GGA-PBEsol predicts that Ta3PtB4 (Pmmm) has a bulk modulus of 302 GPa.